Calculated properties

| Crystal | System | Method | Remark | N 1s binding energy shift vs. N bound to 2 C and Si in gas-phase DMATMS [eV] | Initial-state N 1s binding-energy shift vs. N bound to 2 C and Si in gas-phase (dimethylamino)trimethylsilane (DMATMS) [eV] | Relaxation contribution to the N 1s XPS chemical shift (referenced to N with 2 C and one Si as bonded neighbors in TMSDMA vapor) [eV] |
|---|---|---|---|---|---|---|
| hydroxylated monoclinic HfO$_2$ ($\bar{1}$11) facet with 2.3 terminal OH and 2.3 μ-OH groups per nm² | N atom (bonded to 2 C and Si, and to Hf of the surface) of intact adsorbed SiMe3(NMe2), 0.76 nm⁻² coverage | r2SCAN ΔSCF on r2SCAN+rVV10 geometries | not checked against measurements | 0.40 | 1.83 | -1.43 |